{"compound": "O interstitial near the amorphous ZrO2/amorphous Al2O3 interface", "system": "0.9 Å from interface 1 in a-Al2O3, coordinated by 2 Al and 1 Zr in the +2 charge state and by 3 Al in the -2 charge state", "method": "HSE", "remark": "one site in one model; shallow levels aren't counted; the defect moves or rebonds away from this site; its depth differs with its charge", "stable charge with the Fermi level at the VBM of amorphous ZrO2 [e]": 2, "stable charge with the Fermi level at the CBM of amorphous ZrO2 [e]": -2}